Computed values

compound	space group	system	functional	remark	surface energy [J/m²]
NaGaO2	I-42d	(110) surface, 3.7 Å film	DFT (PBEsol)	-	0.70
IrCu3(100) surface	P4/nmm, #129	film thickness 4.0 Å	PET-OMat-S (machine-learned potential)	-	2.02
ZrCu2Sn	P63/mmc	(10-10) surface, 11.1 Å film	MACE-MPA-0 (machine-learned potential)	-	1.51
SrPdP(001) surface	P213, #198	film thickness 6.4 Å	r2SCAN meta-GGA	-	1.00
Nb2WCrC2(110) surface	P4mm, #99	film thickness 8.9 Å	BLYP	doubtful: it includes the strain energy of another functional's geometry	1.74
Mg2GeSiO6	P21/c	(010) surface, 5.0 Å film	HISS	doubtful: it includes the strain energy of another functional's geometry	1.29
NbRuP	Pnma	(010) surface, 3.7 Å film	r2SCAN+SOC	doubtful: it includes the strain energy of another functional's geometry	2.44
InAl3AsSb3(010) surface	Cm, #8	film thickness 10.8 Å	PET-OMAD-S (machine-learned potential)	-	0.54
BaPtTeO6	P312	(11-20) surface, 10.5 Å film	HSE06 hybrid DFT	doubtful: the cells may differ in a second way, such as a distortion that only some of them made, so their differences needn't come from the stated change	1.38
Ba4Mg5La(110) surface	P4/mmm, #123	film thickness 11.8 Å	HSE06 hybrid DFT	doubtful: it includes the strain energy of another functional's geometry	0.46
Fe6Ga	R-3m	(0001) surface, 11.4 Å film	HISS	doubtful: it includes the strain energy of another functional's geometry	2.42
Au4In2Sb(11-20) surface	R-3m, #166	film thickness 3.6 Å	r2SCAN meta-GGA	-	0.58